Formula	Space group	Case	Theory	Volume [Å³/atom]
W3VCN	Imm2, no. 44	-	DFT-LDA	11.5
MgZr4Ag	P4/mmm, no. 123	-	r²SCAN	22.3
MgCd4Se3Te2	R3m, no. 160	-	GGA-PBEsol	30.1
WRu5	P-62m, no. 189	-	HISS	13.5
TiB3N4	Pm, no. 6	-	r²SCAN	7.8
B3N2As	I-4m2, no. 119	-	PET-MAD-S 1.6 (machine-learned potential)	8.0
TlAuI2	C2/m, no. 12	-0.5% [001] uniaxial strain	GGA-PBEsol	38.9
AcSBr	P4/nmm, no. 129	-	r²SCAN	32.2
NaAgS	F-43m, no. 216	-	rSCAN	20.6
CrIr	P4/mmm, no. 123	-	MS-PBEl	12.7
CaHfO3	R-3	-	OFR2	13.3
GeSi2	P3m1, no. 156	-2.4% [0001] uniaxial strain	PET-OMat-S (machine-learned potential)	21.0